Simulation summary

r2SCAN run on Ag₃GeTe₄ (Pmn2₁) finished: DOS within ~0.4 eV of E_F = 0.491 states/eV per atom
AM05 run on WC-type tantalum(III) nitride, H dopant on a N site (H_N), 25% H doping finished: DOS within ~0.4 eV of E_F = 0.355 states/eV per atom
LDA run on Ba₄FN₂ (R3̄m), As dopant on a N site (As_N), 1 out of 8 finished: DOS within ~0.4 eV of E_F = 0.281 states/eV per atom
PBEsol run on Ag₃ZnAl₆ intermetallic (P3̄m1), neutral missing Al atom (v_Al) (site 1 of 3), 40-atom supercell finished: DOS within ~0.4 eV of E_F = 0.356 states/eV per atom